Calculated properties

- silicon-I, substitutional C impurity paired with a substitutional Zn impurity, charge 0, C3v symmetry, local vibrational mode: the highest of 2, 2-fold degenerate: DFT-r2SCAN (remark: a nearby empty level may soften the modes too much; another spin is lower in r2SCAN) wave number within the harmonic approximation 649 cm⁻¹, vibrational wavenumber in the harmonic approximation using a cell with 64 sites and a single k point 652 cm⁻¹, harmonic LVM frequency (defect carbon as ¹³C instead of ¹²C) 629 cm⁻¹
- (101) surface of α-cristobalite SiO2 with 4.9 Q³ silanols/nm², band of the Si-O stretch of OH bonded to Si (mixed with the bend of OH bonded to Si; motion of the slab's own bonds; 3 modes per cell) at the reacting site before the step O-H* + SiMe2(NMe2)2 → O-SiMe(NMe2)2* + CH4, simulation cell of 1.6 nm²: rev-vdW-DF2 (remark: such values missed their lab check in r2SCAN+rVV10) harmonic vibrational frequency (intensity-weighted average) 881 cm⁻¹
- hydroxylated α-Al2O3(0001) with a bridging OH density of 15.3 nm⁻², band of the symmetric C-H stretch of CH3 bonded to O (one mode per cell) at the reacting site after the step O-H* + Hf(MeCp)2Me(OMe) → O-Hf(MeCp)2(OMe)* + CH4, simulation cell of 1.4 nm²: r2SCAN+rVV10 (remark: such values missed their lab check in r2SCAN+rVV10; the product may have lower forms) wave number (harmonic) 2927 cm⁻¹, ν_anh (Morse estimate) 2789 cm⁻¹, harmonic wavenumber ν̃ of the deuterated analogue (D instead of H) 2104 cm⁻¹
- (0001) face of beta-Si3N4 carrying 6.0 NH2 sites and 6.0 NH sites per nm², band of the C-H stretch of CH3 bonded to N (the 2nd highest in wavenumber of 4 such; one mode per cell) at the reacting site after the step N-H* + Hf(NEtMe)4 → N-Hf(NEtMe)3* + HNEtMe, simulation cell of 1.5 nm²: rev-vdW-DF2 (remark: such values missed their lab check in r2SCAN+rVV10; the product may have lower forms) wave number (harmonic) 2995 cm⁻¹
- hydroxylated m-HfO2(-111) with 2.3 terminal and 2.3 bridging OH groups per nm², band of the bend of OH bonded to two Hf (the 4th highest in wavenumber of 4 such; one mode per cell) at the reacting site after the step O-H* + SiMe3(NMe2) → O-SiMe3* + HNMe2, simulation cell of 1.3 nm²: DFT-PBEsol (remark: such values missed their lab check in r2SCAN+rVV10; the product may have lower forms) wave number (harmonic) 719 cm⁻¹
- gaseous CrO2F⁺, singlet, cation of: fluorodioxochromium: ωB97X-D3(BJ) harmonic vibrational wavenumber (mode 1 of 6, in increasing order) 229 cm⁻¹, harmonic vibrational wavenumber (mode 2 of 6, in increasing order) 294 cm⁻¹, harmonic vibrational wavenumber (mode 3 of 6, in increasing order) 462 cm⁻¹, harmonic vibrational wavenumber (mode 4 of 6, in increasing order) 865 cm⁻¹, harmonic vibrational wavenumber (mode 5 of 6, in increasing order) 1190 cm⁻¹, harmonic vibrational wavenumber (mode 6 of 6, in increasing order) 1212 cm⁻¹
- 2×1-reconstructed (100) face of germanium with each row consisting of identically oriented OH–Ge–Ge–H dimers, band of the bend of OH bonded to Ge (4 modes per cell) at the reacting site before the step O-H* + HfCl4 → O-HfCl3* + HCl, simulation cell of 1.3 nm²: r2SCAN+rVV10 harmonic vibrational frequency (intensity-weighted average) 950 cm⁻¹, harmonic wavenumber ν̃ of the deuterated analogue (D instead of H) 702 cm⁻¹
- (10-10) surface of AlN with one NH2 group bonded to each outermost aluminum and one hydrogen atom to each outermost nitrogen, band of the scissor of NH2 bonded to Al (6 modes per cell) at the reacting site before the step N-H* + HfCl4 → N-HfCl3* + HCl, simulation cell of 0.9 nm²: r2SCAN+rVV10 harmonic vibrational frequency (intensity-weighted average) 1557 cm⁻¹, harmonic wavenumber ν̃ of the deuterated analogue (D instead of H) 1151 cm⁻¹
- 4H-silicon carbide, C interstitial paired with N at an interstitial site, 4H polytype, charge -1, C1 symmetry, local vibrational mode: the 7th highest of 7, mostly of atoms other than the defect's N and C, in a phonon gap: DFT-r2SCAN (remark: its lab check passed, but had no case like this) wave number within the harmonic approximation 695 cm⁻¹, harmonic LVM frequency (defect carbon as ¹³C instead of ¹²C) 694 cm⁻¹, harmonic wavenumber (¹³C in place of ¹²C at a nearby C) 682 cm-1
- wurtzite GaN (P63mc), S on N's site next to interstitial H, charge 0, Cs symmetry, local vibrational mode: the 3rd highest of 3: DFT-r2SCAN wave number within the harmonic approximation 1219 cm⁻¹, wavenumber ν̃ in the harmonic approximation for ²H on the defect's H site 903 cm⁻¹
- wurtzite ZnO (P63mc), N on O's site next to interstitial H, charge 0, Cs symmetry, local vibrational mode: the 2nd highest of 3, a bend or wag of H across its bond to N: DFT-r2SCAN wave number within the harmonic approximation 814 cm⁻¹, wavenumber ν̃ in the harmonic approximation for ²H on the defect's H site 607 cm⁻¹, harmonic LVM frequency (defect nitrogen as ¹⁵N instead of ¹⁴N) 813 cm⁻¹
- monoclinic ZrO2 (P21/c), Si on Zr's site next to Ti on Zr's site, charge 0, C1 symmetry, local vibrational mode: the highest of 3, mainly a stretch of O-Si: DFT-r2SCAN (remark: its lab check passed, but had no case like this; the structure may be metastable in r2SCAN) wave number within the harmonic approximation 910 cm⁻¹, wavenumber ν̃ in the harmonic approximation (Si-30 replacing Si-28 on the defect's Si site) 900 cm⁻¹, harmonic frequency ω with an O atom 1.64 Å away from the defect's Si labeled as ¹⁸O instead of ¹⁶O 895 cm⁻¹
- clean Si0.25Ge0.75(001)-2×1, band of the umbrella of SiH3 bonded to Si (one mode per cell) at the reacting site after the step Si2H6(g) → Si2H5* + H* (at the two atoms of one dimer (bare Si and bare Si)), simulation cell of 2.5 nm²: r2SCAN+rVV10 (remark: the product may have lower forms) wave number (harmonic) 829 cm⁻¹, harmonic wavenumber ν̃ of the deuterated analogue (D instead of H) 622 cm⁻¹
- clean Si0.75Ge0.25(001)-2×1, band of the antisymmetric Ge-H stretch of GeH3 bonded to Si (one mode per cell) at the reacting site after the step GeH4(g) → GeH3* + H* (at the two atoms of one dimer (bare Si and bare Si)), simulation cell of 2.4 nm²: DFT-PBEsol (remark: the product may have lower forms) wave number (harmonic) 2091 cm⁻¹
- gaseous MoSF⁻, quintet, anion of: fluorosulfidomolybdenum: ωB97X-D3(BJ) (remark: a ground state's spin is unsure) harmonic vibrational wavenumber (mode 1 of 3, in increasing order) 114 cm⁻¹, harmonic vibrational wavenumber (mode 2 of 3, in increasing order) 486 cm⁻¹, harmonic vibrational wavenumber (mode 3 of 3, in increasing order) 530 cm⁻¹